Formula & Symmetry & Case & Functional & Result \\
\hline
sulvanite-type copper tantalum telluride & - & temperature: 300, doping: 20 & r2SCAN with spin-orbit coupling & conductivity effective mass at an electron concentration of 10²⁰ cm⁻³ and 300 K 1.25 m₀; maximum n-type power factor at 300 K (τ = 10 fs) 13.5 μW/(cm K²); doping-optimised n-type power factor along the most favourable axis at 300 K for a 10 fs scattering time 13.5 μW/(cm K²); hole conductivity effective mass m*_c (p = 10²⁰ cm⁻³, T = 300 K) 0.56 m₀; peak thermoelectric power factor (PF) for holes at 300 K with a constant relaxation time of 10 fs 5.6 μW/(cm K²); best-axis power factor S²σ at optimal hole doping at 300 K for a relaxation time of 10 fs 5.6 μW/(cm K²) \\
In(IO3)2(OH)·H2O & P-1 & - & r2SCAN+rVV10 & magnetic moment per atom 0.00 Bohr magnetons per atom \\